HSE06 predicts that S at a substitutional site neighboring O in an interstitial position in α-germanium (at the measured lattice, charge +1, spin 1/2, about C1 symmetry, nucleus: Ge with 4 Ge at 2.44 to 2.45 Å, 6.08 Å from the atom with the most spin) (remark: the isotropic part lacks core polarization) has a principal HFCC A(⁷³Ge), smallest in magnitude of -16.5 MHz, a ⁷³Ge hyperfine principal value A$_2$ (ordered by magnitude) of -16.8 MHz and a largest-magnitude principal value of the ⁷³Ge hyperfine tensor of -19.8 MHz.